Compound	Symmetry	Theory	Remark	Result
monoclinic CuPO3F·2H2O	P21/c, no. 14	r2SCAN+rVV10	-	elastic stiffness C44 34.9 GPa; elastic stiffness C55 14.1 GPa; elastic stiffness C66 14.3 GPa; elastic stiffness C15 -0.6 GPa; elastic stiffness C25 5.2 GPa; elastic stiffness C35 -13.2 GPa
monoclinic SrGeV2O8	C2/c, no. 15	r2SCAN meta-GGA	-	elastic stiffness C46 6.4 GPa
TlVO3	Pbcm	r2SCAN meta-GGA	elastically unstable	elastic stiffness C44 12.2 GPa; elastic stiffness C55 -0.6 GPa; elastic stiffness C66 18.2 GPa
hexagonal ordered W0.75Mo0.25Te0.5Se1.5	P-6m2, no. 187	r2SCAN+rVV10	-	elastic stiffness C11 184 GPa; elastic stiffness C12 39.6 GPa; elastic stiffness C13 11.1 GPa; elastic stiffness C33 47.6 GPa; elastic stiffness C44 16.4 GPa
orthorhombic rubidium erbium copper sulfide RbEr2Cu3S5	Cmcm, no. 63	r2SCAN meta-GGA	-	elastic stiffness C11 138 GPa; elastic stiffness C12 48.4 GPa; elastic stiffness C13 16.7 GPa; elastic stiffness C22 109 GPa; elastic stiffness C23 30.8 GPa; elastic stiffness C33 121 GPa
rhombohedral magnesium manganese fluoride MgMnF6	R-3, no. 148	r2SCAN+U	-	elastic stiffness C15 -6.4 GPa
YRhIn5	P4/mmm	r2SCAN meta-GGA	-	elastic stiffness C11 141 GPa; elastic stiffness C12 40.4 GPa; elastic stiffness C13 53.9 GPa; elastic stiffness C33 135 GPa; elastic stiffness C44 37.3 GPa; elastic stiffness C66 35.3 GPa
triclinic Ca2MgAl2Si3O12	P-1, no. 2	r2SCAN meta-GGA	-	elastic stiffness C24 -20.1 GPa; elastic stiffness C25 -7.9 GPa; elastic stiffness C26 7.4 GPa; elastic stiffness C34 -12.5 GPa; elastic stiffness C35 -12.5 GPa; elastic stiffness C36 -1.2 GPa